DFT results

NH2NH adsorbed on Ru(0001) precovered with 0.6 cymene per nm², 1.59 nm² cell, cymene: p-cymene by optB88-vdW//rev-vdW-DF2 (remark: the same calculation in rev-vdW-DF2 missed its lab check on clean surfaces; the clean surface's cell may differ in width) -> ΔE_ads relative to the clean surface (positive = weaker adsorption) 0.16 eV
MoF₆ adsorbed on the Mo(110) surface precovered with 23.2 × 10^14 B atoms/cm², periodic surface cell of 1.12 square nanometres by r2SCAN+rVV10//rev-vdW-DF2 (remark: the same calculation in rev-vdW-DF2 missed its lab check on clean surfaces; it binds differently on the clean surface) -> ΔE_ads relative to the clean surface (positive = weaker adsorption) 2.94 eV